Computed values

- free-standing 1T-ZrS2 monolayer with F at the S site: DFT-HSE06 (remark: a carrier spreads over the cell; such sites, shapes and spins missed their lab check) total spin magnetisation (q = 0) 1 μ_B, nearest-neighbor distance of the F atom (to Zr) in the 0 charge state 2.32 angstrom, QB(F) at q = 0 -0.84 e
- a-SiOₓ, x = 1.5, with a single Mo interstitial, charge +1 e, most stable site in each amorphous cell, cell-averaged: DFT-r2SCAN (remark: the glass is a bond-switching model) net spin magnetization 3 μ_B
- Mg on Ga's site with added H near the interface of amorphous Al2O3 on amorphous InGa3Zn2O8, 2.3 Å into the amorphous InGa3Zn2O8 from interface 1: DFT-HSE06 (remark: one site in one model) net spin moment of the cell at charge 0 0.00 μ_B
- Si dangling bond (backed by two Si and one O) with B in place of the Si near the interface of HfO2/SiO2 on Si(001), d = 0.6 Å into Si, interface 1: upper Si(001)/SiO2: DFT-HSE06 (remark: one site in one model; its depth differs with its charge) net spin moment of the cell at charge +1 1 μ_B, shortest bond distance from the B atom, to a neighbouring O, charge state +1 1.324 angstrom, intrinsic atomic orbital (IAO) partial charge of B in charge state +1 0.34 e, maximum on-site spin moment from Hirshfeld partitioning, on Si, charge state +1 0.49 μ_B
- O dangling bond (backed by two Al) with F in place of the O near the interface of amorphous Al2O3 on monolayer MoS2, 2.0 Å into the a-Al2O3 from interface 2: HSE06+D3(BJ) (remark: one site in one model) net spin moment of the cell at charge 0 0.00 μ_B, shortest bond distance from the F atom, to a neighbouring Al, charge state 0 1.768 angstrom, intrinsic atomic orbital (IAO) partial charge of F in charge state 0 -0.52 e
- one NO molecule on free-standing monolayer h-BN with a triangular nine-atom hole (six B and three N) whose 9 rim atoms each carry one H, TS geometry for crossing the membrane: HSE06-D3(BJ) on r²SCAN+rVV10 geometries total magnetic moment μ_tot (spin contribution) 1 μ_B, computed zone-center energy gap in a periodic sheet of 96 atoms 2.05 eV
- vacant O site with SH introduced, near the interface of amorphous Al2O3 on amorphous InGaZnO4, 0.2 Å into the a-InGaZnO4 from interface 1: DFT-HSE06 (remark: one site in one model; the passivant doesn't stay bonded at the defect) net spin moment of the cell at charge +2 1 μ_B, maximum on-site spin moment from Hirshfeld partitioning, on S, charge state +2 0.44 μ_B
- V_O with 2 added F near the a-HfO2/a-InGa3Zn2O8 interface, 1.0 Å into the a-HfO2 from interface 1: DFT-HSE06 (remark: one site in one model) net spin moment of the cell at charge +2 0.00 μ_B
- one H2O molecule on free-standing monolayer 1H-MoS2 with two S vacancies, one in each face and as close as they can be, dissociated and chemisorbed: HSE06-D3(BJ) on r²SCAN+rVV10 geometries (remark: one such state, which may not be the lowest) total magnetic moment μ_tot (spin contribution) 2 μ_B, size of the largest atomic moment that opposes the main one (in its PAW sphere) 0.11 μB, size of the largest atomic moment (in its PAW sphere) 0.66 μB, computed zone-center energy gap in a periodic sheet of 79 atoms 1.54 eV
- single oxygen vacancy with 2 extra H near the amorphous SiO2/amorphous InGaZnO4 heterointerface (model 2), 1.8 Å into the a-SiO2 from interface 2: DFT-HSE06 (remark: one site in one model; the passivant doesn't stay bonded at the defect; its depth differs with its charge) net spin moment of the cell at charge +4 0.00 μ_B
- free-standing 1T-PtSe2 monolayer with Ta at the Pt site: DFT-HSE06 (remark: such sites, shapes and spins missed their lab check) total spin magnetisation (q = +1) 0.0 μ_B, nearest-neighbor distance of the Ta atom (to Se) in the +1 charge state 2.49 angstrom, QB(Ta) at q = +1 1.97 e, total spin magnetisation (q = 0) 1 μ_B, nearest-neighbor distance of the Ta atom (to Se) in the 0 charge state 2.49 angstrom, QB(Ta) at q = 0 1.83 e
- extra carbon atom in an interstitial position near the SiO2/SiC(1-100) boundary (4H polytype), 1.1 Å into the amorphous SiO2 from interface 1, bonded to 1 C + 1 O at charge +2, bonded to 1 O + 2 Si at charge -2: DFT-HSE06 (remark: one site in one model) net spin moment of the cell at charge -1 1 μ_B, shortest bond distance from the C atom, to a neighbouring O, charge state -1 1.341 angstrom, intrinsic atomic orbital (IAO) partial charge of C in charge state -1 0.00 e, maximum on-site spin moment from Hirshfeld partitioning, on C, charge state -1 0.55 μ_B
- Si vacancy near the interface of SiO2 on Si(001) under 1.5% biaxial compression, d = 2.1 Å into Si from interface 1, 4 bonded Si neighbours: DFT-HSE06 (remark: one site in one model) net spin moment of the cell at charge -2 0.00 μ_B, shortest Si···Si separation across the vacancy, charge state -2 2.52 angstrom
- V_N near the interface of coherently strained Al0.25Ga0.75N on GaN(0001), depth 6.2 Å in GaN, interface 2 = N-polar (000-1) GaN meeting Al0.25Ga0.75N, 4 Ga nearest neighbours: DFT-HSE06 (remark: one site in one model) net spin moment of the cell at charge +3 0.00 μ_B, shortest Ga···Ga separation across the vacancy, charge state +3 3.87 angstrom
- B on Si's site with added H near the interface of HfO2/SiO2 on Si0.75Ge0.25(001) strained to Si, 3.1 Å into the Si0.75Ge0.25 from interface 1, the upper (001) face of Si0.75Ge0.25 against SiO2: DFT-HSE06 (remark: one site in one model) net spin moment of the cell at charge -1 1 μ_B, maximum on-site spin moment from Hirshfeld partitioning, on Si, charge state -1 0.33 μ_B
- Hf on W's site beside a vacancy of Se in free-standing monolayer 2H-WSe2: DFT-HSE06 (remark: the spin is unsure; such sites, shapes and spins missed their lab check) total spin magnetisation (q = +1) 3 μ_B, total spin magnetisation (q = 0) 2 μ_B
- near-interface As vacancy at Al2O3 on cation-terminated In0.5Ga0.5As(001), at a depth of 1.9 Å in In0.5Ga0.5As from interface 2 with Al2O3, bottom In0.5Ga0.5As(001) face with cation termination, site with bonds to 2 Ga and 2 In: DFT-HSE06 (remark: one site in one model; the defect moves or rebonds away from this site) net spin moment of the cell at charge -3 0.00 μ_B, shortest Ga-In distance across the vacancy in charge state -3 2.59 angstrom
- free-standing 2H-phase MoTe2 monolayer with one Te atom replaced by O2: DFT-HSE06 (remark: such sites, shapes and spins missed their lab check) total spin magnetisation (q = +1) 1 μ_B, total spin magnetisation (q = 0) 0.0 μ_B
- SiO2 on strained Si0.75Ge0.25(110), lattice-matched in-plane to Si, Si dangling bond (backed by three Si, a centre of the Pb family) near the interface, z = 0.8 Å into Si0.75Ge0.25, with z = 0 at interface 2: DFT-HSE06 (remark: one site in one model) net spin moment of the cell at charge -1 0.00 μ_B, nearest-neighbour distance of the Si atom (Si–Si), q = -1 2.332 angstrom, intrinsic atomic orbital (IAO) partial charge of Si in charge state -1 -0.33 e
- free-standing 1T-ZrSe2 monolayer with Ta at the Zr site: DFT-HSE06 (remark: such sites, shapes and spins missed their lab check) total spin magnetisation (q = -1) 2 μ_B, nearest-neighbor distance of the Ta atom (to Se) in the -1 charge state 2.63 angstrom, QB(Ta) at q = -1 1.78 e, total spin magnetisation (q = -2) 3 μ_B, nearest-neighbor distance of the Ta atom (to Se) in the -2 charge state 2.65 angstrom, QB(Ta) at q = -2 1.71 e
- O-vacancy complex with 2 N in place of 2 neighboring O, near the interface between amorphous HfO2 and the amorphous InGaZn4O7 beneath it, 0.2 Å into the a-HfO2 from interface 1: DFT-HSE06 (remark: one site in one model; the defect moves or rebonds away from this site) net spin moment of the cell at charge +4 0.00 μ_B
- Be on Sn's site in free-standing monolayer 1T-SnS2: DFT-HSE06 (remark: such sites, shapes and spins missed their lab check) total spin magnetisation (q = +2) 0.0 μ_B, nearest-neighbor distance of the Be atom (to S) in the +2 charge state 2.08 angstrom, QB(Be) at q = +2 1.65 e, total spin magnetisation (q = +1) 1 μ_B, nearest-neighbor distance of the Be atom (to S) in the +1 charge state 2.06 angstrom, QB(Be) at q = +1 1.65 e
- an O vacancy with added 2 H near the interface of amorphous HfO2 on amorphous SiO2, 0.3 Å into the amorphous HfO2 from interface 1: DFT-HSE06 (remark: one site in one model; the passivant doesn't stay bonded at the defect) net spin moment of the cell at charge +4 0.00 μ_B
- Co interstitial impurity inside a free-standing trigonal-prismatic (2H) WS2 monolayer: DFT-HSE06 (remark: the same atoms are lower as another defect; such sites, shapes and spins missed their lab check) total spin magnetisation (q = +2) 1 μ_B, nearest-neighbor distance of the Co atom (to W) in the +2 charge state 2.21 angstrom, QB(Co) at q = +2 0.25 e, total spin magnetisation (q = +1) 2 μ_B, nearest-neighbor distance of the Co atom (to S) in the +1 charge state 2.08 angstrom, QB(Co) at q = +1 0.50 e